When the (010) surface of marcasite-type OsP2 [Pnnm] (5.9 Å film) is calculated with DFT (PBEsol), the ionization potential is 5.12 eV.
We ran WC on the (010) surface of KNa2Cl3 [Immm] (11.8 Å film) and found that its ionization potential is 6.17 eV.